First-principles data

Formula  Space group  experimental value  Functional  Result
wurtzite ZnS  P63mc  band gap 3.91 eV (2H, 2 K, gap at Gamma)  PBE0@PBE  calculated minimum vertical band gap 3.958 eV
Ti4CoSi  P4/mcc  -  PBE  total magnetic moment per atom 0.00 μ_B/atom